DFT results

We ran PBEsol on the (100) surface of BaZnOS (Cmcm) (3.9 Å film) and found that its specific surface energy is 0.5 J/m².

We ran LDA on the (11-20) surface of HgZnSe2 (P3m1) (8.5 Å film) (remark: doubtful: it includes the strain energy of another functional's geometry) and found that its specific surface energy is 0.3 J/m².